Computed values

Q: What does r2SCAN meta-GGA give for YZnPO (P4/nmm, tetragonal)?
A: The heat of formation is -2.08 eV per atom.

Q: What does BEEF-vdW give for Y$_{2}$La$_{2}$O (P4/mmm, tetragonal)?
A: The electronic DOS in a window of about ±0.2 eV centered on the Fermi energy is 1.373 states/eV per atom.

Task: estimate the HSE06 hybrid DFT result for KHgInBr$_{6}$ (P312, trigonal).
Answer: calculated energy gap 3.26 eV

Task: estimate the HSE06+D3 result for Cu$_{2}$SnBr$_{6}$ (R$\bar{3}$, rhombohedral) (at 4 GPa).
Answer: calculated minimum direct band gap 1.827 eV

Q: What does r²SCAN+D3(BJ) give for SiGeTe2I2 (P-1)?
A: The hole conductivity effective mass (directional harmonic mean) is 0.361 m_e, the highest phonon frequency at q = 0 for the cell used in the calculation is 408.5 cm^-1 and the mixing energy relative to SiTeI and GeTeI in the C2/m structure is -0.379 meV/atom.

Q: What does r2SCAN meta-GGA give for InGa3AlN5 (R3m) (-1.6% biaxial strain in the (0001) plane)?
A: The mean atomic volume is 11.7 A^3/atom.

Task: estimate the mBEEF result for Nb$_{3}$AsP$_{2}$ (P$\bar{6}$m2, hexagonal).
Answer: heat of formation -0.90 eV per atom

Task: estimate the GLLB-SC result for Hg$_{2}$SiTe$_{4}$ (I$\bar{4}$2m, tetragonal).
Answer: hole conductivity effective mass (directional harmonic mean) 0.201 m_e